Calculated properties

According to r2SCAN on r2SCAN+rVV10 geometries, a surface Al atom (bonded to 6 Ni and 2 Al, and to C of the adsorbate; 0.2 Å above the adsorbate-free surface's top heavy atom) beside intact adsorbed CF3 on clean (110)-oriented NiAl surface (θ = 1.08 nm⁻²) (remark: at best metastable, as a reacted form is lower) has a ground-state q_Bader(Al) of 1.79 e and a final-state partial charge on Al from Bader analysis, including the charge of the core hole of 0.42 e.
At the r2SCAN on r2SCAN+rVV10 geometries level, a surface Al atom (bonded to 6 Ru and 4 Al, and to Cl and P of the adsorbate; level with the adsorbate-free surface's top heavy atom; one of 2 alike) beside reacted PCl3 (split into P (on Al and Ru) and 3 × Cl (on Al and Ru)) on clean (110)-oriented RuAl surface (θ = 1.00 nm⁻²) (remark: other products may be lower) shows a ground-state q_Bader(Al) of 2.05 e and a final-state partial charge on Al from Bader analysis, including the charge of the core hole of 0.78 e.